With DFT (r2SCAN), we obtain for Nb3Sc2Si3 (Amm2) a plasma frequency of 2.02 eV, a rms Fermi velocity of 2.77 ×10⁵ m/s, a resistivity times mean free path of 38.0 ×10⁻¹⁶ Ω m², a lowest plasma frequency of 1.44 eV, a highest plasma frequency of 2.67 eV and a resistivity times mean free path along best axis of 26.2 ×10⁻¹⁶ Ω m².
With r2SCAN+rVV10, we obtain for Bi2SnLa6Te3 (C2/m) a plasma frequency of 3.20 eV, a rms Fermi velocity of 6.13 ×10⁵ m/s, a resistivity times mean free path of 30.1 ×10⁻¹⁶ Ω m², a lowest plasma frequency of 3.19 eV, a highest plasma frequency of 3.23 eV and a resistivity times mean free path along best axis of 29.4 ×10⁻¹⁶ Ω m².
With DFT (r2SCAN), we obtain for Al2ZnAgY4 (R-3m) a plasma frequency of 3.08 eV, a rms Fermi velocity of 3.45 ×10⁵ m/s, a resistivity times mean free path of 20.6 ×10⁻¹⁶ Ω m², a lowest plasma frequency of 3.06 eV, a highest plasma frequency of 3.11 eV and a resistivity times mean free path along best axis of 20.5 ×10⁻¹⁶ Ω m².
With DFT (r2SCAN), we obtain for Zn3Zr2Ca (P4/mmm) a plasma frequency of 2.73 eV, a rms Fermi velocity of 4.13 ×10⁵ m/s, a resistivity times mean free path of 28.6 ×10⁻¹⁶ Ω m², a lowest plasma frequency of 1.83 eV, a highest plasma frequency of 3.08 eV and a resistivity times mean free path along best axis of 22.9 ×10⁻¹⁶ Ω m².
Calculations on SnNb4Ta3 (P4/mmm) with DFT (r2SCAN) yield a plasma frequency of 4.56 eV, a rms Fermi velocity of 4.00 ×10⁵ m/s, a resistivity times mean free path of 10.0 ×10⁻¹⁶ Ω m², a lowest plasma frequency of 4.43 eV, a highest plasma frequency of 4.82 eV and a resistivity times mean free path along best axis of 9.32 ×10⁻¹⁶ Ω m².
With DFT (r2SCAN), we obtain for Nb5Mo4Ir (P4/mmm) a plasma frequency of 4.85 eV, a rms Fermi velocity of 5.33 ×10⁵ m/s, a resistivity times mean free path of 12.2 ×10⁻¹⁶ Ω m², a lowest plasma frequency of 4.03 eV, a highest plasma frequency of 5.21 eV and a resistivity times mean free path along best axis of 10.5 ×10⁻¹⁶ Ω m².
With DFT (r2SCAN), we obtain for SnAu14Pt (Amm2) a plasma frequency of 5.16 eV, a rms Fermi velocity of 7.28 ×10⁵ m/s, a resistivity times mean free path of 14.7 ×10⁻¹⁶ Ω m², a lowest plasma frequency of 5.00 eV, a highest plasma frequency of 5.39 eV and a resistivity times mean free path along best axis of 14.2 ×10⁻¹⁶ Ω m².
With DFT (r2SCAN), we obtain for Ga4Ir3RuY2 (P-4m2) a plasma frequency of 3.60 eV, a rms Fermi velocity of 4.51 ×10⁵ m/s, a resistivity times mean free path of 18.1 ×10⁻¹⁶ Ω m², a lowest plasma frequency of 2.80 eV, a highest plasma frequency of 3.94 eV and a resistivity times mean free path along best axis of 15.3 ×10⁻¹⁶ Ω m².
With DFT (r2SCAN), we obtain for AgZn6Al2 (C2/m) a plasma frequency of 6.85 eV, a rms Fermi velocity of 12.0 ×10⁵ m/s, a resistivity times mean free path of 13.2 ×10⁻¹⁶ Ω m², a lowest plasma frequency of 6.44 eV, a highest plasma frequency of 7.28 eV and a resistivity times mean free path along best axis of 11.9 ×10⁻¹⁶ Ω m².
With DFT (r2SCAN), we obtain for RhCu2Zn5 (I4/mmm) a plasma frequency of 6.42 eV, a rms Fermi velocity of 8.94 ×10⁵ m/s, a resistivity times mean free path of 11.0 ×10⁻¹⁶ Ω m², a lowest plasma frequency of 5.07 eV, a highest plasma frequency of 6.99 eV and a resistivity times mean free path along best axis of 9.38 ×10⁻¹⁶ Ω m².
With DFT (r2SCAN), we obtain for GaPd6La2B (Pmmn) a plasma frequency of 2.73 eV, a rms Fermi velocity of 3.51 ×10⁵ m/s, a resistivity times mean free path of 25.3 ×10⁻¹⁶ Ω m², a lowest plasma frequency of 2.60 eV, a highest plasma frequency of 2.91 eV and a resistivity times mean free path along best axis of 23.2 ×10⁻¹⁶ Ω m².
With DFT (r2SCAN), we obtain for Ca4Rh2Ag (I4/mmm) a plasma frequency of 4.24 eV, a rms Fermi velocity of 6.01 ×10⁵ m/s, a resistivity times mean free path of 17.6 ×10⁻¹⁶ Ω m², a lowest plasma frequency of 3.93 eV, a highest plasma frequency of 4.80 eV and a resistivity times mean free path along best axis of 14.1 ×10⁻¹⁶ Ω m².
With DFT (r2SCAN), we obtain for Fe6Mn6Sc (Immm) a plasma frequency of 1.65 eV, a rms Fermi velocity of 1.48 ×10⁵ m/s, a resistivity times mean free path of 29.5 ×10⁻¹⁶ Ω m², a lowest plasma frequency of 1.30 eV, a highest plasma frequency of 1.85 eV and a resistivity times mean free path along best axis of 23.9 ×10⁻¹⁶ Ω m².
With DFT (r2SCAN), we obtain for HfRu5Al4 (P4/mmm) a plasma frequency of 5.68 eV, a rms Fermi velocity of 4.94 ×10⁵ m/s, a resistivity times mean free path of 9.14 ×10⁻¹⁶ Ω m², a lowest plasma frequency of 4.15 eV, a highest plasma frequency of 6.31 eV and a resistivity times mean free path along best axis of 7.53 ×10⁻¹⁶ Ω m².
With DFT (r2SCAN), we obtain for GaZr2Si (P21/m) a plasma frequency of 3.69 eV, a rms Fermi velocity of 4.98 ×10⁵ m/s, a resistivity times mean free path of 18.4 ×10⁻¹⁶ Ω m², a lowest plasma frequency of 2.63 eV, a highest plasma frequency of 4.95 eV and a resistivity times mean free path along best axis of 10.3 ×10⁻¹⁶ Ω m².
Calculations on Al2Ag2Y (I4/mmm) with DFT (r2SCAN) yield a plasma frequency of 5.89 eV, a rms Fermi velocity of 7.41 ×10⁵ m/s, a resistivity times mean free path of 11.4 ×10⁻¹⁶ Ω m², a lowest plasma frequency of 5.53 eV, a highest plasma frequency of 6.55 eV and a resistivity times mean free path along best axis of 9.06 ×10⁻¹⁶ Ω m².
Calculations on Al2Ni5Fe (Pbam) with DFT (r2SCAN) yield a plasma frequency of 3.27 eV, a rms Fermi velocity of 3.20 ×10⁵ m/s, a resistivity times mean free path of 18.4 ×10⁻¹⁶ Ω m², a lowest plasma frequency of 3.17 eV, a highest plasma frequency of 3.44 eV and a resistivity times mean free path along best axis of 15.6 ×10⁻¹⁶ Ω m².
Calculations on PdCo2 (Fd-3m) with DFT (r2SCAN) yield a plasma frequency of 6.41 eV, a rms Fermi velocity of 5.47 ×10⁵ m/s, a resistivity times mean free path of 7.91 ×10⁻¹⁶ Ω m² and a spin polarisation of current of 42 %.
With DFT (r2SCAN), we obtain for Ga2Co3Ge (Cmmm) a plasma frequency of 5.51 eV, a rms Fermi velocity of 6.30 ×10⁵ m/s, a resistivity times mean free path of 10.5 ×10⁻¹⁶ Ω m², a lowest plasma frequency of 5.17 eV, a highest plasma frequency of 5.73 eV and a resistivity times mean free path along best axis of 9.82 ×10⁻¹⁶ Ω m².
With DFT (r2SCAN), we obtain for La5ZnSi2 (I4/mcm) a plasma frequency of 1.74 eV, a rms Fermi velocity of 2.19 ×10⁵ m/s, a resistivity times mean free path of 38.8 ×10⁻¹⁶ Ω m², a lowest plasma frequency of 1.72 eV, a highest plasma frequency of 1.78 eV and a resistivity times mean free path along best axis of 38.5 ×10⁻¹⁶ Ω m².
With DFT (r2SCAN), we obtain for NiAs-type CrTe (P63/mmc) a plasma frequency of 3.04 eV, a rms Fermi velocity of 4.37 ×10⁵ m/s, a resistivity times mean free path of 25.9 ×10⁻¹⁶ Ω m², a lowest plasma frequency of 2.58 eV, a highest plasma frequency of 3.80 eV and a resistivity times mean free path along best axis of 16.7 ×10⁻¹⁶ Ω m².
With DFT (r2SCAN), we obtain for Al2Ta2Hf (P4/mbm) a plasma frequency of 4.25 eV, a rms Fermi velocity of 5.07 ×10⁵ m/s, a resistivity times mean free path of 14.2 ×10⁻¹⁶ Ω m², a lowest plasma frequency of 2.49 eV, a highest plasma frequency of 6.47 eV and a resistivity times mean free path along best axis of 6.26 ×10⁻¹⁶ Ω m².
Calculations on InAg14Sb (Amm2) with DFT (r2SCAN) yield a plasma frequency of 5.32 eV, a rms Fermi velocity of 9.07 ×10⁵ m/s, a resistivity times mean free path of 16.8 ×10⁻¹⁶ Ω m², a lowest plasma frequency of 4.97 eV, a highest plasma frequency of 5.64 eV and a resistivity times mean free path along best axis of 15.5 ×10⁻¹⁶ Ω m².
Calculations on Sr3ThTe7 (Imm2) with r2SCAN+rVV10 yield a plasma frequency of 1.87 eV, a rms Fermi velocity of 3.80 ×10⁵ m/s, a resistivity times mean free path of 75.1 ×10⁻¹⁶ Ω m², a lowest plasma frequency of 0.39 eV, a highest plasma frequency of 3.07 eV and a resistivity times mean free path along best axis of 35.6 ×10⁻¹⁶ Ω m².
With DFT (r2SCAN), we obtain for UTh3Ca4N8 (R-3m) a plasma frequency of 1.70 eV, a rms Fermi velocity of 2.46 ×10⁵ m/s, a resistivity times mean free path of 48.0 ×10⁻¹⁶ Ω m², a lowest plasma frequency of 1.48 eV, a highest plasma frequency of 2.07 eV and a resistivity times mean free path along best axis of 35.3 ×10⁻¹⁶ Ω m².
Calculations on Ir2PtZn6 (P6/mmm) with DFT (r2SCAN) yield a plasma frequency of 5.62 eV, a rms Fermi velocity of 7.66 ×10⁵ m/s, a resistivity times mean free path of 12.5 ×10⁻¹⁶ Ω m², a lowest plasma frequency of 5.21 eV, a highest plasma frequency of 5.81 eV and a resistivity times mean free path along best axis of 12.3 ×10⁻¹⁶ Ω m².
Calculations on Mn2CoSr8N8 (C2/m) with DFT (r2SCAN) yield a plasma frequency of 1.01 eV, a rms Fermi velocity of 1.78 ×10⁵ m/s, a resistivity times mean free path of 92.2 ×10⁻¹⁶ Ω m², a lowest plasma frequency of 0.12 eV, a highest plasma frequency of 1.71 eV and a resistivity times mean free path along best axis of 32.5 ×10⁻¹⁶ Ω m².
Calculations on SmMn6Ge6 (P6/mmm) with DFT (r2SCAN) yield a plasma frequency of 2.01 eV, a rms Fermi velocity of 2.99 ×10⁵ m/s, a resistivity times mean free path of 38.1 ×10⁻¹⁶ Ω m², a lowest plasma frequency of 1.27 eV, a highest plasma frequency of 2.30 eV and a resistivity times mean free path along best axis of 29.9 ×10⁻¹⁶ Ω m².
Calculations on PtNiY (P-62m) with DFT (r2SCAN) yield a plasma frequency of 2.95 eV, a rms Fermi velocity of 3.47 ×10⁵ m/s, a resistivity times mean free path of 21.8 ×10⁻¹⁶ Ω m², a lowest plasma frequency of 2.42 eV, a highest plasma frequency of 3.80 eV and a resistivity times mean free path along best axis of 14.7 ×10⁻¹⁶ Ω m².
With DFT (r2SCAN), we obtain for NdCoAsO (P4/nmm) a plasma frequency of 3.38 eV, a rms Fermi velocity of 5.60 ×10⁵ m/s, a resistivity times mean free path of 24.2 ×10⁻¹⁶ Ω m², a lowest plasma frequency of 0.51 eV, a highest plasma frequency of 4.12 eV and a resistivity times mean free path along best axis of 16.3 ×10⁻¹⁶ Ω m².
With r2SCAN+rVV10, we obtain for MgLa5Te8 (I-4) a plasma frequency of 1.32 eV, a rms Fermi velocity of 2.05 ×10⁵ m/s, a resistivity times mean free path of 59.5 ×10⁻¹⁶ Ω m², a lowest plasma frequency of 1.20 eV, a highest plasma frequency of 1.38 eV and a resistivity times mean free path along best axis of 55.0 ×10⁻¹⁶ Ω m².
With DFT (r2SCAN), we obtain for Au2Mg5Sr (Immm) a plasma frequency of 5.51 eV, a rms Fermi velocity of 7.57 ×10⁵ m/s, a resistivity times mean free path of 13.0 ×10⁻¹⁶ Ω m², a lowest plasma frequency of 5.08 eV, a highest plasma frequency of 6.02 eV and a resistivity times mean free path along best axis of 10.8 ×10⁻¹⁶ Ω m².